Simulation summary

monoclinic CuBOSe (Cc), at 6 GPa | DFT (PBEsol) | static k value: 13.6
monoclinic CsRbP2F8 (C2) | DFT (PBEsol) | lowest zone-center optical phonon frequency (negative if imaginary): 35.46 cm^-1 | mean clamped-ion dielectric constant: 2.104 | directionally averaged long-wavelength refractive index: 1.450